Simulation summary

Task: estimate the LDA on r2SCAN+rVV10 geometries result for a Pca2_1 HfO2 (001) slab in vacuum (8 cation layers) (polar c axis, 2 O replaced by 2 F apiece on each surface per 26 Å² cell, faces labeled by the as-cut polarization) (remark: not checked against measurements).
Answer: energy of the parent bulk crystal relative to the bulk monoclinic (P21/c) phase 48.6 meV per cation

Q: What does LDA on r2SCAN+rVV10 geometries give for a Pca2_1 ZrO2 (001) slab in vacuum (6 cation layers) (1 by 2 cell, polar axis c, positive face takes up 1 OH⁻ and negative face an equal number of H⁺ per 53 Å² cell) (remark: not checked against measurements)?
A: The energy of the parent bulk crystal relative to the bulk monoclinic (P21/c) phase is 40.1 meV per cation.

Q: What does LDA on r2SCAN+rVV10 geometries give for a free-standing (111) film of 3 cation layers cut from polar orthorhombic (Pca21) Hf0.5Zr0.5O2 (polar axis c, Hf and Zr in alternate planes, with 4 × (O replaced by 2 F) on each face per 45 Å² cell) (remark: not checked against measurements)?
A: The energy of the parent bulk crystal relative to the bulk monoclinic (P21/c) phase is 43.3 meV per cation.